First-principles data

formula, case, functional, remark, result
amorphous SiO2 with 4.1 OH per nm², "MoCl5 adsorbed on a full inhibitor layer of bis(dimethylamino)dimethylsilane (bound by SiMe2(NMe2)2 + H* → SiC4H12N* + C2H7N; 2.1 per nm²), 1.45 nm² cell", transition-state theory on r²SCAN+rVV10, not checked against measurements; one patch of a glass that a learned potential made; the slab has a lower form; with estimated vibrations, Arrhenius activation energy of molecular desorption (400 °C) 0.96 eV; log10 of the prefactor of molecular desorption in s⁻¹ (400 °C) 18.2; log10 of the rate constant of molecular desorption in s⁻¹ (250 °C) 8.9; log10 of the rate constant of molecular desorption in s⁻¹ (400 °C) 11.0; log10 of the rate constant of molecular desorption in s⁻¹ (550 °C) 12.3
amorphous HfO₂ with 6.7×10¹⁴ OH/cm², "tetrakis(ethylmethylamido)hafnium adsorbed on a full inhibitor layer of acetylacetone (enol) (bound by Hacac + OH* → C5H7O2* + H2O; 3.3 per nm²), less one molecule per cell,, 1.19 nm² cell", transition-state theory on optB88-vdW//r²SCAN+rVV10, not checked against measurements; crowded by its periodic images; one patch of a glass that a learned potential made; with estimated vibrations, Arrhenius activation energy of molecular desorption (250 °C) 1.22 eV; log10 of the rate constant of molecular desorption in s⁻¹ (150 °C) 5.9; log10 of the rate constant of molecular desorption in s⁻¹ (250 °C) 8.7; log10 of the rate constant of molecular desorption in s⁻¹ (350 °C) 10.6